Crystal & Case & Method & Remark & Result \\
\hline
GaN(0001)-2x2 (N adatoms, otherwise H-covered) & reaction OH* + H* → H2O(g) (recombinative desorption) at an adatom and the nearest rest atom (N-H and Ga-OH), slab model with a 1.05 nm² lateral cell & ωB97M-V//r²SCAN+rVV10 & r2SCAN+rVV10 missed its lab check on barriers; other bonds change too; the saddle may be that of another motion & reverse barrier height with respect to the products in their adsorbed state 2.72 eV; ΔE‡_overall, largest rise from any state to a subsequent one, desorption step included 3.70 eV \\
N vacancy near the pseudomorphic Al$_{0.5}$Ga$_{0.5}$N/GaN(0001) interface & 1.0 Å into the Al0.5Ga0.5N from interface 1, the Ga face, (0001), of GaN against Al0.5Ga0.5N, total charge +2, reaction: H in the N vacancy → the vacancy + H on a nearby anion & HISS & one path at one site in one model; the products have a lower arrangement; not checked against measurements & E$_{a}$,rev 0.96 eV; reaction energy 1.67 eV \\
otherwise bare Ge(001)-(2×1) & reaction BCl2* → BCl* + Cl* (decomposition of an adsorbed fragment; the group's Cl moves to a surface Ge atom that is three or more bonds from its site, and its B atom bonds to a surface Ge atom that is bonded to its site) at neighbouring atoms of two dimers in one row (Ge-BCl2 and Ge-Cl), slab model with a 2.56 nm² lateral cell & r²SCAN+rVV10 & this method missed its lab check on barriers; other bonds change too & E$_{a}$,rev 0.71 eV \\
missing O atom near the interface of a Si$_{4}$O$_{5}$N$_{2}$ film on Si(001) & 4.7 Å into the amorphous Si4O5N2 from interface 1, total charge 0, reaction: among the atoms of Si-Si + HF, a step that breaks F-H and forms Si-H and Si-F & HISS & one path at one site in one model; a more direct path may be much lower; the products have a lower arrangement; not checked against measurements & E$_{a}$,rev 4.53 eV \\